diamond cubic Si (Fd-3m), complex formed by substitutional Zn and a Na interstitial, total spin moment of 1 μB in the 0 charge state and 0 μB in the -1 charge state
functional: hybrid DFT (HSE06)
remark: such values missed their lab check
1D effective phonon energy ħΩ, charge 0, 0/-1 CCD: 18 meV
Franck–Condon energy EFC in final charge state -1, from the ground-state geometry of initial charge state 0: 0.22 eV
dimensionless Huang–Rhys coupling constant S for the defect relaxing in charge state -1 from its charge 0 geometry: 8.1
1D effective phonon energy ħΩ, charge -1, 0/-1 CCD: 27 meV
emission linewidth at 0 K for electron capture by the 0 charge state: 0.17 eV

monoclinic HfO2 (P21/c), complex formed by C on the O site and Mg on the Hf site, charge 0, spin 1, on the O site with 3 Hf at a mean 2.08 Å, about C1 symmetry, nucleus: C with 1 O at 1.33 Å, 3 Hf at 2.34 to 2.74 Å and 1 Mg at 2.36 Å, part of the defect and with the most spin
functional: PBEsol on HSE06 geometries
remark: the ground state is unsure
A_iso(¹³C): 43.4 MHz
¹³C anisotropic hyperfine parameter b (A∥ = a + 2b): -28.2 MHz
net spin within the atom's Voronoi cell: 1.134 electrons

(0001) surface of ruthenium with every fcc hollow occupied by one hydrogen atom, S atom (in a molecule with no bond to the surface; bonded to H and C) of intact adsorbed PhSH, at a coverage of 0.99/nm²
functional: RPBE ΔSCF on r2SCAN+rVV10 geometries
remark: not checked against measurements; a charge-transfer final state, so the main line may lie higher
core-level S 2p3/2 binding-energy shift (relative to S bonded to H and C in gaseous PhSH, after adding the adsorbate-free surface's work function): -1.18 eV

4H-SiC (P63mc), P on Si's site next to a vacancy of Si, on the hexagonal site of Si and the quasi-cubic site of Si, net spin 2 μB at charge +1 and 3 μB at charge 0, in a metastable form at charge +1
functional: r2SCAN + one-dimensional multiphonon theory with HSE06 coupling
remark: the same atoms are lower as another defect; may be a broken-symmetry spin state; the spin is unsure; such values missed their lab check badly, and real capture can be far faster
hole capture cross section by direct multiphonon emission at 300 K for the defect in charge state 0: 7.9e-16 cm²

a 3-atom Bi cluster on bare TiC(100), lowest form found, unreacted with the surface
functional: RPBE
remark: the same calculation in r2SCAN+rVV10 missed its lab check
energy released per atom when isolated adatoms aggregate into the cluster (positive if exothermic): 0.51 eV
energy to remove one atom from the cluster as an isolated adatom: 0.49 eV
Eb/n relative to isolated gas-phase atoms (positive = bound): 2.17 eV

amorphous In-Ga mixed oxide with a molar In-to-Ga ratio of 1:2, O atom (neighbours Ga at 1.88 Å (which has 4 O), Ga at 2.01 Å (5 O), In at 2.16 Å (5 O), In at 2.45 Å (5 O); 1.63 Å from the defect) at an O vacancy (charge +2; the missing O was bonded to 2 In and 1 Ga; nearest metals In at 2.1 Å, Ga at 2.2 Å, In at 2.5 Å, In at 2.9 Å and In at 3.1 Å), 1 eV broadening, energies calibrated against the measured ZnO peak
functional: LAK with a full core hole on r2SCAN geometries
remark: such values missed their lab check; a learned potential made the glass; includes a lasting rearrangement of the glass
oxygen K-edge photoabsorption onset (defined by σ reaching 0.25 Mb): 532.41 eV
absorption-weighted mean photon energy ⟨E⟩ at the O K edge from 528 to 548 eV: 538.27 eV
O K-edge absorption peak energy (single peak): 535.3 eV

a-In–Ga–Zn–O with cation ratio In:Ga:Zn = 5:1:3, In atom (bonded to 5 O at 2.04 to 2.38 Å), no defects, quench #5
functional: r2SCAN with semicore states
remark: such values missed their lab check, which had only other elements; a learned potential made the glass
¹¹⁵In NQCC (C_Q): 206 MHz

InGaZnO4 (P2/m), complex formed by Mg on the Zn site and an In vacancy defect, cation-ordered model, 6-fold O-coordinated In site, mean neighbour distance 2.19 Å, spin moment 2 μB at charge -1 and 1 μB at charge -2
functional: DD-r2SCAN
remark: the same atoms are lower as another defect; such values missed their lab check
vertical transition energy for radiative electron capture, initial charge state -1: 0.78 eV
vertical absorption energy for exciting an electron from the defect at charge -2 to the conduction band: 3.26 eV
vertical photoluminescence energy for hole capture at charge -2: 0.83 eV
E_abs for hole photoemission to the valence band from q = -1 (vertical): 3.30 eV

MgZnSe2 (P-4m2), Pt on the Zn site, ordered alloy
functional: DD-RSH-CAM
remark: spin-orbit coupling matters here, and is left out; less sure for a partly filled d or f shell
(+/0) donor level above the valence band: 0.98 eV
donor ionization energy (+/0): 2.77 eV
acceptor ionization energy (0/-): 2.25 eV
(0/-) acceptor level below the conduction band: 1.50 eV
(-/2-) double acceptor level above the valence band: 3.15 eV
(-/2-) double acceptor level below the conduction band: 0.61 eV

clean AlAs(110), reaction Si2H6(g) → SiH3* + SiH3* (dissociative adsorption; SiH3 goes to the Al atom and SiH3 to the As atom) at two bonded surface atoms (bare Al and bare As), 1.36 nm² cell
functional: r2SCAN+rVV10
TS bond length of the new Si-Al bond: 2.72 angstrom
TS bond length of the new Si-As bond: 2.52 angstrom
Si-Si distance at the transition state (a bond that the reaction breaks): 2.58 Å
lower bound on the magnitude of the unstable-mode frequency at the transition state: 232 cm-1

zincblende GaSb (F-43m), Sb vacancy, charge state +3, free-carrier scattering neglected, defect concentration 1 × 10²⁰ cm⁻³
functional: r2SCAN + T-matrix and Boltzmann transport
remark: this method missed its lab check on dopants that give free carriers; the defect's scattering is probably a little low; a lower structure may have been missed; this charge state may not be the stable one
κL (300 K, boundary MFP 20 nm): 2.69 W/(m K)
κL (300 K, boundary MFP 100 nm): 4.31 W/(m K)
κL (300 K, boundary MFP 1000 nm): 6.36 W/(m K)

Mo(110), with half a layer of O in threefold hollows (2×1), C atom (in C3H8N; bonded to 3 H and C) of reacted Zr(NEtMe)4 (split into C9H24N3Zr (on Mo and O) and C3H8N (on Mo)), coverage 0.55 per nm²
functional: r2SCAN ΔSCF on r2SCAN+rVV10 geometries
remark: not checked against measurements; other products may be lower
core-level C 1s binding-energy shift (relative to C bonded to 3 H and C in gaseous Zr(NEtMe)4, after adding the adsorbate-free surface's work function): -0.32 eV
initial-state part of the C 1s shift (relative to C bonded to 3 H and C in gaseous Zr(NEtMe)4, after adding the adsorbate-free surface's work function): 1.27 eV
final-state (screening) part of the C 1s shift (relative to C bonded to 3 H and C in gaseous Zr(NEtMe)4, after adding the adsorbate-free surface's work function): -1.59 eV

reaction Ni(tmeda)Cl2* → NiCl2* + tmeda* on Ni/Si-terminated NiSi(111) precovered with 2.6 N(CH3)2 per nm², 1.54 nm² cell, tmeda: tetramethylethylenediamine
functional: optB88-vdW//rev-vdW-DF2
remark: the same calculation in rev-vdW-DF2 missed its lab check on clean surfaces' barriers; an adsorbed state may be short-lived; the path may rise further; only an estimate, as no saddle converged
activation energy (Ea) relative to the adsorbed reactant state: 0.12 eV

[ReO3(C2H4NO2)(H2O)] species in an aqueous medium, distorted octahedral, singlet, ligand bound by 1 amine N and 1 carboxyl O; ligand, in any protonation state: glycinate
functional: B3LYP-D4/C-PCM with no outer waters
internuclear distance between the most positively charged H and the O bonded to it: 0.972 angstrom
zero point energy EZP: 278.0 kJ mol⁻¹
coordination number of rhenium: 6

H_i near the a-Al2O3/bixbyite In2O3(001) interface, 2.6 Å from interface 2 on the bixbyite In2O3 side, q = +1: bonded to 1 O, q = -1: bonded to 1 In
functional: HISS
remark: one site in one model; one charge is only metastable; the same calculation in HSE06 missed its lab check
+1/0 transition level above the VBM of bixbyite In2O3: 6.10 eV
+1/-1 transition level above the VBM of bixbyite In2O3: 4.38 eV

β-Si3N4(0001) surface terminated with 6.0 NH2 and 6.0 NH per nm², band of the antisymmetric Ru-C stretch of CH bonded to two C and Ru (mixed with the skeletal bend at CH bonded to two C and Ru; one mode per cell) at the reacting site after the step Ru(chd)(CO)3 → Ru(chd)(CO)2* + CO (chd = 1,3-cyclohexadiene), simulation cell of 1.5 nm²
functional: DFT (PBEsol)
remark: the product may have lower forms
average length of the stretching bonds: 2.190 angstrom

1L WSe2 covered by amorphous HfO2, O atom (bonded to 3 Hf at 2.02 to 2.11 Å; 2.7 Å from the defect's centre; 4.5 Å into the amorphous HfO2 from the other interface) at interstitial H (charge +1; 6.7 Å into the amorphous HfO2 from the interface) in a stack
functional: HSE06 ΔSCF on HSE06+D3(BJ) geometries
remark: atoms' shifts narrowly missed their lab check; one small model of the interface; includes a wider rearrangement of the stack
O 1s core-level shift relative to the same atom in the defect-free structure: 0.52 eV

bilayer of MoSiGeN4 (N-Ge-N-Mo-N-Si-N from the bottom) on MoSiGeN4 (N-Si-N-Mo-N-Ge-N from the bottom) sliding from AbBcBbA BaAcAaB to AbBcBbA CbBaBbC stacking, anion positions in capital letters, lowest atomic plane first
functional: optB86b-vdW
remark: not checked against measurements
lattice constant (fixed at the monolayer value): 2.953 angstrom
peak interlayer shear stress (out of AbBcBbA BaAcAaB stacking): 939 MPa

NH2/NH3-terminated GaN(0001) (3:1, one ligand on every top Ga) after HCl adsorption at 1.9 nm⁻², cell area 1.05 nm²
functional: r2SCAN+rVV10
remark: a rebuilt layer, which a real surface needn't reach; the polar slab has an unscreened field
mean Bader charge before the modification, lifted surface Ga bonded to 1 Cl of the added atoms: 1.68 e
final mean Bader charge on lifted surface Ga with 1 bonds to added Cl: 1.70 e

RuSi (Pm-3m), vacancy-assisted W migration, replacing silicon, with a silicon-site vacancy as its partner
functional: DFT (r2SCAN)
remark: not checked against measurements; may not be converged with the cell's size
binding energy of the solute–vacancy pair (positive values mean binding): 0.49 eV

HfZrO4 (Cmmm), Re on the Hf site
functional: DD-RSH-CAM
distance between Re and its nearest neighbor O in the 0 charge state: 2.04 angstrom
displacement of Re from the lattice site in charge state 0: 0.00 angstrom
distance between Re and its nearest neighbor O in the -1 charge state: 2.06 angstrom
displacement of Re from the lattice site in charge state -1: 0.00 angstrom
distance between Re and its nearest neighbor O in the -2 charge state: 2.14 angstrom
displacement of Re from the lattice site in charge state -2: 0.06 angstrom

ZrSiO4 (I41/amd), La on Zr's site next to N on O's site, charge +1, spin 1/2, about C1 symmetry, nucleus: N with 1 O at 1.37 Å, 1 Si at 1.81 Å, 1 Zr at 2.26 Å and 1 La at 2.64 Å, part of the defect and with the most spin
functional: r2SCAN on HSE06 geometries
remark: a lower, rearranged state exists
e²Qq/h (¹⁴N): -6.58 MHz
net spin within the atom's Voronoi cell: 0.645 electrons

W2N (I41/amd), free-standing 1.13 nm thick (101) film, 18 atomic layers, both faces W-terminated and cut 0.94 Å above the next N/W layer, 300 K, current along [010]
functional: PBEsol on rescaled r2SCAN geometries
remark: not checked against measurements; functionals differ widely on its moments
ballistic conductance per width G/W at -0.2 eV relative to the Fermi level: 6.74 G₀/nm
ballistic conductance per width G/W at -0.1 eV relative to the Fermi level: 6.08 G₀/nm
ballistic conductance per width G/W at +0.1 eV relative to the Fermi level: 7.11 G₀/nm
ballistic conductance per width G/W at +0.2 eV relative to the Fermi level: 6.02 G₀/nm

N_i near the SiO2/Si(001) interface in model 2, depth 1.3 Å into Si measured from interface 1, 3 Si neighbours bonded at charge +1, 3 Si at charge -1, Fermi energy at the Si VBM, N2-molecule reference
functional: DFT (r2SCAN)
remark: one site in one model; includes a wider rearrangement of the stack; the defect moves or rebonds away from this site; not checked against measurements
ΔHf (q = 0): -0.18 eV
ΔHf (q = -1): 0.38 eV